DFT results

| Compound | Symmetry | Case | Functional | Result |
|---|---|---|---|---|
| cubic LuHfRu<sub>2</sub> | #225 | - | DFT (r2SCAN) | volume 17 Å³/atom |
| Y4Mg3In | Im-3m | - | DFT (r2SCAN) | volumetric mass density 4.15 g/cm3; energy relative to competing phases 0 meV per atom; energy of cohesion 3.27 eV per atom; Fermi-level density of states 1.07 per eV per atom |
| Ho2HgO4 | C2/m | (001) surface | DFT (r2SCAN) | surface energy per unit area 0.7 J/m² |
| trigonal Fe<sub>2</sub>Co<sub>3</sub>Si | #164 | - | DFT (r2SCAN) | volumetric mass density 7.88 g/cm3; energy relative to competing phases 7 meV per atom; energy of cohesion 5.04 eV per atom; Fermi-level density of states 0.23 per eV per atom |
| SrAgAsO4 | Cmcm | - | hybrid DFT (HSE06) | calculated smallest direct band-gap energy E<sub>g</sub>,dir 4.13 eV; volumetric mass density 5.17 g/cm3; energy relative to competing phases 11 meV per atom |
| orthorhombic Mn<sub>2</sub>B<sub>3</sub> | #63 | face: (0 1 0) | a learned potential, on slabs that it relaxed and DFT didn't | mean surface energy γ of the equilibrium morphology (slabs relaxed by ML force field, not by DFT) 2.46 J/m²; relative area of the predominant {hkl} family on the equilibrium crystal shape (ECS), from MLIP-optimized slabs without DFT reoptimization 55 %; equilibrium morphology flatness from MLFF-optimised slabs without DFT re-optimisation 1.107; equilibrium morphology elongation (slabs optimised with an ML potential, not with DFT) 1.05; Wulff shape sphericity (MLIP-relaxed slabs, no DFT relaxation) 0.93; area fraction of {010} facets in the Wulff shape (MLIP-relaxed slabs, no DFT relaxation) 4 % |
| Y2AuTe | Cmcm | (010) surface plane | DFT (r2SCAN) | vacuum work function 3.4 eV |
| alpha-BiNbO<sub>4</sub> | - | (101) facet | r2SCAN+rVV10 | surface energy per unit area 0.9 J/m² |